AlN, complex formed by a hafnium-for-aluminum substitution and hydrogen in an interstitial position, charge -1, spin 1/2, about C1 symmetry, nucleus: Al with 4 N at 1.87 to 1.90 Å, 5.38 Å from the atom with the most spin
functional: hybrid DFT (HSE06)
remark: the isotropic part lacks core polarization
²⁷Al isotropic hyperfine coupling constant: 31.3 MHz
axial part b of the aluminum-27 hyperfine interaction (A∥ = A_iso + 2b): 1.24 MHz